LaFBr₂ (P6₃/mmc); r²SCAN+D3(BJ); formation energy: -3.20 eV/atom
CuGa5O8 (F-43m); DFT (LDA) (remark: doubtful: it includes the strain energy of another functional's geometry); formation energy: -1.90 eV/atom